DFT results

WC run on Fe3Pt in P4/mmm (remark: doubtful: it includes the strain energy of another functional's geometry) finished: energy relative to the P2/m phase = -24.06 meV atom⁻¹
SevenNet-l3i5 (machine-learned potential) run on Ta5Sb in P-62m (remark: doubtful) finished: energy relative to the P2/m phase = 41.53 meV atom⁻¹